Computed values

1. TaAlB in Cmcm, orthorhombic: r2SCAN meta-GGA bulk modulus K 207 GPa
2. Sm2Ru5Ga9 in I4/mmm: r2SCAN meta-GGA bulk modulus K 149 GPa
3. NaCl-type scandium bismuthide: r2SCAN meta-GGA bulk modulus K 64 GPa
4. Hg$_2$CdTe$_2$S in Imm2, orthorhombic: r2SCAN+rVV10 bulk modulus K 48 GPa